Simulation summary

trirutile Ta2VO6 by MVS (remark: not the ground state) → net spin moment 0.33 μB/atom
Nb4Mn4Ni4Tl3Ga (space group P-43m) by HISS (remark: not the ground state) → net spin moment 0.92 μB/atom
U2Co3Si (space group P6_3/mmc) by HSE06 hybrid DFT → net spin moment 0.37 μB/atom
CuZn2P2O8 (space group P-1), -3.6% biaxial strain in the (100) plane by r2SCAN meta-GGA → net spin moment 0.08 μB/atom
TiVO4 (space group I-4m2) by AM05 → net spin moment 0.16 μB/atom
EuHCl (space group P4/nmm), ε_[110] = -0.5%, uniaxial by PBE0 → net spin moment 2.33 μB/atom
MoCo7 (space group P-6m2) by HSE06 hybrid DFT → net spin moment 1.74 μB/atom
InCrFCl2 (space group P4/mmm), spins up-up-down by r2SCAN meta-GGA → net spin moment 0.27 μB/atom
AlNi5 (space group Cmmm) by HSE06 hybrid DFT → net spin moment 0.50 μB/atom
MnCoNi2B4 (space group Pm) by DFT-LDA → net spin moment 0.00 μB/atom
Mn3Ni5 (space group Cmmm), ε_[010] = +2%, uniaxial by DFT-LDA → net spin moment 1.60 μB/atom
PdCrO4 (space group Cmmm), spin-parallel state by DFT (PBEsol) → net spin moment 0.24 μB/atom
Mg4VO5 (space group I4/m), 120-degree spiral spin configuration by HSE06 hybrid DFT → net spin moment 0.00 μB/atom
RbFeGaF6 (space group P312), [0001]–[1-100] shear strain: +3.6% by HSE06 hybrid DFT → net spin moment 0.44 μB/atom
Fe4IrAl5 (space group P4/mmm) by PBEsol+SOC → net spin moment 0.26 μB/atom
BaYbFe4O7 (space group I-4) by r2SCAN meta-GGA (remark: 4f moments left out) → net spin moment 1.38 μB/atom
UPdSn (space group P63/mmc) by optB86b-vdW → net spin moment 0.92 μB/atom
VBr3, ultrathin sheet, in the VCl3 lattice by HSE06 hybrid DFT → net spin moment 0.50 μB/atom
CeSF (space group P4/nmm) by DFT (PBEsol) → net spin moment 0.30 μB/atom
NiAlCl6 (space group C2/m), +4.5% biaxial strain parallel to (100) by DFT-LDA → net spin moment 0.12 μB/atom
Co4Rh5Zn (space group P4/mmm) by r2SCAN meta-GGA → net spin moment 1.21 μB/atom
MnIn12 (space group Im-3), at 1 GPa by DFT (PBEsol) → net spin moment 0.24 μB/atom
UPO (space group P4/nmm) by BEEF-vdW → net spin moment 0.81 μB/atom
Ni2MnGa (space group I4/mmm), at 15 GPa by TPSS → net spin moment 1.01 μB/atom; vs expt.: Ni2MnGa (Fm-3m) at ambient pressure: saturation moment per atom 1 μB (bulk samples)
MnPdPt2Ni2 (space group P2/m), in the MnFePt2Ni2 lattice by DFT (PBEsol) → net spin moment 0.00 μB/atom
TiNb3Co7Al (space group R3m) by DFT (PBEsol) → net spin moment 0.09 μB/atom
Fe3Co3Pt2 (space group Fmmm) by DFT (PBEsol) → net spin moment 1.70 μB/atom
Fe3PtPdNi7 (space group Pmmm) by BEEF-vdW → net spin moment 1.14 μB/atom
MgNi2O3 (space group C2/c) by HSE06 hybrid DFT (remark: not the ground state) → net spin moment 0.67 μB/atom
CrP2Se6 (space group R3) by r2SCAN meta-GGA → net spin moment 0.22 μB/atom
MoMnFeZn (space group F-43m), -3% biaxial strain in the (001) plane by DFT (PBEsol) → net spin moment 0.21 μB/atom
Co2Pt2NiAl5 (space group Amm2), ε_[010] = +2.4%, uniaxial by DFT (PBEsol) → net spin moment 0.02 μB/atom